With PW91, we obtain for layered RhLiO2 a wavenumber of the lowest-lying optical phonon at the Brillouin zone centre (negative if imaginary) of 151.2 cm⁻¹.